At the HSE06 hybrid DFT level, a W-for-C substitution in 4H-silicon carbide (4H polytype, C(h) site, +3 charge state, 1 unpaired electron, off-site W akin to an interstitial adjacent to a vacancy) (remark: from a small supercell, whose images affect the defect strongly) shows a distance from W to C (the 2 nearest C among the neighbors of W and of its starting site) of 2.16 Å, a stretching force constant between W and C (the 2 nearest C among the neighbors of W and of its starting site) of 12.0 eV/Å², a distance from W to Si (the nearest Si among the neighbors of W and of its starting site) of 2.23 Å, a stretching force constant between W and Si (the nearest Si among the neighbors of W and of its starting site) of 20.5 eV/Å², a distance from W to Si (the 2nd to 3rd nearest Si among the neighbors of W and of its starting site) of 2.35 Å and a stretching force constant between W and Si (the 2nd to 3rd nearest Si among the neighbors of W and of its starting site) of 12.9 eV/Å².